Calculated properties

1. RbHg2UI6 (R-3): r2SCAN+U magnitude of e²qQ/h at the Hg site 24.4 MHz, position of the highest-frequency peak in the mercury NQR spectrum 12.2 MHz